DFT results

Compound & Symmetry & Case & Functional & Remark & Result \\
\hline
isolated neutral Li–N diatomic system & - & lowest state found, E(AB) − E(A) − E(B) & scalar-relativistic Hartree-Fock & not checked against measurements & interaction energy (0.25 Å apart) 371.6 eV; interaction energy (0.3 Å apart) 246.3 eV; interaction energy (0.35 Å apart) 168.2 eV; interaction energy (0.4 Å apart) 118.2 eV; interaction energy (0.45 Å apart) 85.42 eV; interaction energy (0.5 Å apart) 63.54 eV \\
rhombohedral PbZrO3 & R3c & - & DFT-LDA & this method missed its lab check & theoretical band gap 2.94 eV \\
Hf-alloyed SrTiO3 perovskite with 1 Hf on the Ti sublattice per 4 formula units & - & (001) epi film, biaxial strain 0%, SG P1, pc axes a ≤ b, single domain, 0 K, const. strain & r2SCAN+rVV10 with PBEsol's Born charges and ε∞ & this method missed its lab check; for one orientation of the dopants; the cell is polar, so this may be a frozen ferroelectric's response; omits the quantum motion that keeps real SrTiO3 non-polar & lowest principal static permittivity 51.5; middle principal static permittivity 87.4; highest principal static permittivity 116 \\
polar Pca2₁ phase of HfO2 with 12.5 cat.% La and 6.25 cat.% Mo & - & stress-free, one Hf26La4Mo2O64 SQS, homogeneous ferroelectric reversal, oxygen shifting across the cation planes via the Pbcm phase & r2SCAN+rVV10 & this method missed its lab check; real films switch at far lower fields & intrinsic coercive field from the path's steepest slope (forward) 17.2 MV/cm; intrinsic coercive field from the path's steepest slope (backward) 22.2 MV/cm \\
α-Al2O3 & R-3c & N on O's site next to N on O's site, charge 0, atom: N with 1 N at 1.72 Å and 4 Al at 1.89 to 2.18 Å, part of the defect & r2SCAN meta-GGA & - & Bader charge of N (ground state) -1.62 e \\
clean Cu(111) & - & inhibitor layer of butylsilane (bound by SiH3(nBu) → SiC4H11* + ½ H2), 1.48 nm² periodic slab model & optB88-vdW//r2SCAN+rVV10 & r2SCAN+rVV10 missed its lab check on layers' densities and losses; a denser layer of further products may form & reaction energy per added molecule (from 5.4 to 6.1 per nm²) -1.06 eV \\
e + ReH → Re+ + H- + e (ion-pair production, gas phase) & - & - & ωB97M-V//ωB97X-D3(BJ) & not checked against measurements & thermochemical threshold energy at 0 K 9.30 eV \\
unsupported (100) nanosheet comprising 6 cationic layers of m-HfO2 (P21/c) & - & substitutional NH on O sites, 1 per side per 27 Å² cell & one-shot HSE06 on r2SCAN+rVV10 orbitals and geometries & not checked against measurements; sensitive to the arrangement of H; the k-mesh can miss a band edge & electron affinity (from the bulk band edge, mean of both faces) 1.33 eV \\